Calculations on F at the O position in monoclinic HfO2 (charge 0, spin 1/2, on the O site with 3 Hf at a mean 2.08 Å, about C1 symmetry, nucleus: Hf with 7 O at 2.04 to 2.25 Å, 3.53 Å from the atom with the most spin) with HSE (remark: hardly checked against measurements for such a metal; the orbital term is left out, and may be large; the isotropic part lacks core polarization) yield a ¹⁷⁷Hf principal hyperfine coupling constant (smallest in magnitude) of 10.7 MHz, a hafnium-177 hyperfine interaction tensor eigenvalue with the middle absolute value of 11.6 MHz and a ¹⁷⁷Hf A-tensor eigenvalue of largest magnitude of 11.9 MHz.